Calculated properties

We ran MACE-MPA-0 (machine-learned potential) on neutral Te(Ca) in trigonal CaY₂Te₃ in #164 (24-atom supercell, referenced to the pure elements) and found that its energy of formation is 2.5 eV.
When neutral V(Ir) in orthorhombic Mg₂Ir₂Al in #71 (30-atom supercell, referenced to the pure elements) is calculated with DFT-PBEsol, the energy of formation is 1.6 eV.
We ran DFT (r2SCAN) on neutral V(Cd) (site 2 of 4) in triclinic Cd₄Zn₂S₃Te₃ in #1 (24-atom supercell, referenced to the pure elements) and found that its energy of formation is 2.7 eV.
We ran PET-OMat-S (machine-learned potential) on neutral V(Rh) in tetragonal Zr₂RhPt₃Si₄ in #115 (40-atom supercell, referenced to the pure elements) and found that its energy of formation is 2.0 eV.
We ran hybrid DFT (HSE06) on neutral Caᵢ in rhombohedral Ca₄Sn₃GeN₈ in #166 (32-atom supercell, referenced to the pure elements) (remark: doubtful: it includes the strain energy of another functional's geometry) and found that its energy of formation is 5.8 eV.
We ran r2SCAN+SOC on neutral Hᵢ in trigonal Sc₄Ga₂CN in #164 (32-atom supercell, referenced to the pure elements) (remark: doubtful: it includes the strain energy of another functional's geometry) and found that its energy of formation is -0.6 eV.
We ran PET-OMAD-S (machine-learned potential) on neutral Ca(Pd) (4-fold site) in tetragonal Ca₂PtPd₃Si₄ in #115 (40-atom supercell, referenced to the pure elements) and found that its energy of formation is 1.7 eV.
When a neutral Sn vacancy in AgSnBi in R-3m (24-atom cell, from the pure elements) is calculated with PET-MAD-S 1.6 (machine-learned potential), the energy of formation is 1.5 eV.
When neutral Li(Mg) in rhombohedral Li₂MgZnN₂ in #160 (24-atom supercell, referenced to the pure elements) is calculated with DFT-PBEsol, the energy of formation is 1.5 eV.
When neutral V(Sc) in tetragonal ScMn₂Al₅ in #139 (32-atom supercell, referenced to the pure elements) is calculated with PET-OMat-S (machine-learned potential), the energy of formation is 2.3 eV.
When neutral V(O) (2-fold site) in KSbO3-type KBiO₃ (60-atom supercell, referenced to the pure elements) is calculated with r2SCAN+D4, the energy of formation is 2.1 eV.
We ran DFT (r2SCAN) on neutral Fᵢ in orthorhombic Al₆P₂As₃Sb in #25 (24-atom supercell, referenced to the pure elements) and found that its energy of formation is -2.9 eV.
When a neutral C interstitial in MnAgZn in P4/nmm (24-atom cell, from the pure elements) is calculated with PET-OMat-S (machine-learned potential), the energy of formation is 0.9 eV.
We ran r2SCAN+D3(BJ) on neutral v(S) (site 4 of 8) in trigonal TaWV₂S₈ in #156 (36-atom supercell, referenced to the pure elements) (remark: doubtful: it includes the strain energy of another functional's geometry) and found that its energy of formation is 3.7 eV.
When a neutral Se vacancy (site 1 of 2) in In2SeS in P63mc (48-atom cell, from the pure elements) is calculated with HSE06+D3(BJ) (remark: doubtful: it includes the strain energy of another functional's geometry), the energy of formation is 2.7 eV.
When a neutral C vacancy in Lu5Ge3C in P63/mcm (36-atom cell, from the pure elements) is calculated with DFT-PBEsol, the energy of formation is -0.5 eV.
When a neutral Mo-on-V antisite in Nb2VMo in Fm-3m (32-atom cell, from the pure elements) is calculated with DFT (r2SCAN), the energy of formation is -0.4 eV.
We ran DFT (r2SCAN) on neutral V(S) (site 4 of 5) in a sheet of NbW₂S₅Te (27-atom supercell, referenced to the pure elements) and found that its energy of formation is 3.0 eV.
We ran r2SCAN+rVV10 on a neutral Ba vacancy (site 1 of 2) in Ba3Ti2MnO9 in P-3m1 (45-atom cell, from the pure elements) and found that its energy of formation is 10.2 eV.
When neutral v(V) (site 1 of 2) in hexagonal V₄AuCuC₂ in #187 (32-atom supercell, referenced to the pure elements) is calculated with DFT (r2SCAN), the energy of formation is 3.4 eV.
When a neutral Pt vacancy (site 1 of 4) in YZr2Pt9 in P4/mmm (24-atom cell, from the pure elements) is calculated with r2SCAN+SOC, the energy of formation is 1.9 eV.
When neutral Zr(Ti) in rhombohedral HfZrTi₂N₄ in #166 (32-atom supercell, referenced to the pure elements) is calculated with hybrid DFT (HSE06) (remark: doubtful: it includes the strain energy of another functional's geometry), the energy of formation is 0.0 eV.
When neutral V(Te) in monoclinic CsAuTeSe₂ in #15 (30-atom supercell, referenced to the pure elements) is calculated with DFT-PBEsol, the energy of formation is 0.5 eV.
When a neutral Cu vacancy in IrCuZn6 in Pmm2 (32-atom cell, from the pure elements) is calculated with DFT-PBEsol, the energy of formation is 0.6 eV.
We ran rev-vdW-DF2 on neutral W(S) (site 1 of 5) in trigonal WMo₂S₅Te in #156 (63-atom supercell, referenced to the pure elements) (remark: doubtful: it includes the strain energy of another functional's geometry) and found that its energy of formation is 5.8 eV.
We ran hybrid DFT (HSE06) on a neutral Pd-on-La antisite (12-fold site) in La2Pd5Si2 in P4/mmm (36-atom cell, from the pure elements) (remark: doubtful: it includes the strain energy of another functional's geometry) and found that its energy of formation is 2.9 eV.
When neutral Bᵢ in trigonal TaMo₂ in #164 (Mo-rich case, periodic cell with 36 atoms) is calculated with r2SCAN+SOC (remark: doubtful: it includes the strain energy of another functional's geometry), the energy of formation is 1.2 eV.
We ran DFT-PBEsol on neutral V(Zn) in tetragonal LiZn₂AlO₄ in #121 (40-atom supercell, referenced to the pure elements) and found that its energy of formation is 6.2 eV.
When neutral P(Zn) (site 1 of 2) in tetragonal Zn₂SiGeP₄ in #82 (40-atom supercell, referenced to the pure elements) is calculated with DFT (LDA) (remark: doubtful: it includes the strain energy of another functional's geometry), the energy of formation is 3.1 eV.
We ran optB88-vdW on neutral V(Sn) (next to 1 Ni, 4 Pd and 4 Sn) in monoclinic Pd₃NiSn₆ in #14 (40-atom supercell, referenced to the pure elements) (remark: doubtful: it includes the strain energy of another functional's geometry) and found that its energy of formation is 0.7 eV.
We ran DFT (r2SCAN) on neutral v(Ni) in orthorhombic Na₂NiVF₇ in #74 (44-atom supercell, referenced to the pure elements) (remark: not the ground state) and found that its energy of formation is 2.3 eV.
When a neutral S vacancy (site 1 of 2) in Sn2SSe3 in P3m1 (36-atom cell, from the pure elements) is calculated with rVV10, the energy of formation is 1.0 eV.